Calculated properties

Formula  Space group  System  Functional  Remark  Result
Cs2RbCdF6  No. 12  -  PBEsol  without LO-TO splitting  top zone-centre optical mode 398 1/cm
HgPbF6  No. 148  -  BLYP  -  direction-averaged optical dielectric constant 3.059; n_avg (long-wavelength limit, mean over directions) 1.749
ordered Cs2Mo0.5W0.5O2S2  No. 5  -  r2SCAN  -  ΔHf -1.8 eV/atom
LaPtO4  P-1  -  PBEsol  without LO-TO splitting  top zone-centre optical mode 837 1/cm
Sr2MgCu  No. 65  -  r2SCAN  -  V/N 31 Å3/atom
TiTa2Mo  No. 123  -  PBEsol  -  mean ρ0 × λ over crystal directions 5.545 10⁻¹⁶ Ω m²; ab-plane ρ × λ 5.029 10⁻¹⁶ Ω m²; ρλ figure of merit for c-axis transport 6.974 10⁻¹⁶ Ω m²; polycrystalline Poisson's ratio ν (Hill average) 0.408; vL (polycrystal) 4.320 km s⁻¹; transverse elastic wave velocity in the polycrystal 1.706 km s⁻¹
CoNi3Si8  No. 221  uniaxial strain ∥ [110]: -2.25%, transverse dimensions constant  r2SCAN  -  resistivity ρ at 300 K 7 uOhm cm
BaSnBiTaO6  Cm  -  r2SCAN  -  ΔHf -2.3 eV/atom
PtPd2  No. 63  -1.5% strain applied along the [001] axis  PBEsol  -  theoretical band gap 0.0 eV
Au3PS4  No. 215  -  HSE06  -  frequency of the lowest Γ-point optical mode (negative values denote imaginary frequencies) -32.72 1/cm
ZrSnSSe3  No. 8  -  GW (G0W0 from r2SCAN)  -  theoretical band gap 1.2 eV
ordered Ga0.5Al0.5P0.5Sb0.5  No. 26  -  LDA  -  theoretical Eg^dir 0.172 eV